Calculated properties

Pb2TiSnO6 (space group Pmm2) (+3.38% shear strain between [100] and [001]) was studied in DFT (PBEsol), where its hole effective mass (harmonic mean over directions) equals 0.572 mₑ, its strain energy Es equals 0.473 meV atom⁻¹ and its shear stress σs equals 1.297 GPa.
Rb2KNbO8 (space group #121) was studied in DFT-LDA (remark: doubtful), where its hole effective mass (harmonic mean over directions) equals 3.729 mₑ.
GeSiS2Se2 (space group #5) (uniaxial strain ε = -0.5% along [001]) was studied in DFT (PBEsol) (remark: doubtful), where its hole effective mass (harmonic mean over directions) equals 1.057 mₑ.
Within DFT (PBE), LaBiAl2O6 (space group #132) is found to have a hole effective mass (harmonic mean over directions) of 1.058 mₑ.
Sc2GaAlO6 (space group P-6m2) (-1.5% uniaxial strain along [1-100]) was studied in DFT (PBEsol), where its hole effective mass (harmonic mean over directions) equals 1.156 mₑ, its strain energy Es equals 1.661 meV atom⁻¹ and its longitudinal stress in uniaxial tension (+) or compression (−) equals -3.290 GPa.
Within DFT (PBEsol), 3C-germanium carbide ((110) plane strained biaxially by -0.75%) is found to have a hole effective mass (harmonic mean over directions) of 0.356 mₑ, a strain energy Es of 2.017 meV atom⁻¹ and a mean biaxial stress (tension positive) of -3.549 GPa.
Within DFT (r2SCAN), LiBiTeO6 (space group Imma) (+0.5% biaxial strain in the (001) plane) is found to have a hole effective mass (harmonic mean over directions) of 3.069 mₑ, a strain energy Es of 0.464 meV atom⁻¹ and a mean biaxial stress (tension positive) of 0.953 GPa.
ordered Si0.5Ge0.5O2 (space group #4) was studied in DFT (r2SCAN) (remark: doubtful), where its hole effective mass (harmonic mean over directions) equals 3.562 mₑ.
rhombohedral AlLaO3 (space group R-3c) was studied in SCAN (remark: doubtful), where its hole effective mass (harmonic mean over directions) equals 1.652 mₑ.
Within DFT (PBEsol), InAl2Sb3 (space group #8) is found to have a hole effective mass (harmonic mean over directions) of 0.139 mₑ.
Zr2Si2SO7 (space group #8) was studied in DFT (PBE) (remark: doubtful), where its hole effective mass (harmonic mean over directions) equals 1.700 mₑ.
In2GaAl3N6 (space group Cm) was studied in DFT (PBEsol), where its hole effective mass (harmonic mean over directions) equals 0.482 mₑ.
A nanosheet of calcium hydride chloride (CaHCl) was studied in r2SCAN+D3(BJ)-ATM+SOC, where its hole effective mass (harmonic mean over directions) equals 3.605 mₑ.
GdLaO3 (space group #156) was studied in DFT (PBEsol), where its hole effective mass (harmonic mean over directions) equals 1.259 mₑ and its largest local magnetic moment (spin contribution) equals 6.779 Bohr magnetons.
sillimanite (Al2SiO5) (space group Pnma) (-3% biaxial strain in the (100) plane) was studied in DFT (PBEsol), where its hole effective mass (harmonic mean over directions) equals 2.551 mₑ, its strain energy Es equals 19.55 meV atom⁻¹ and its mean biaxial stress (tension positive) equals -9.945 GPa.
NaInSnO4 (space group #26) was studied in DFT (PBE) (remark: doubtful), where its hole effective mass (harmonic mean over directions) equals 3.552 mₑ.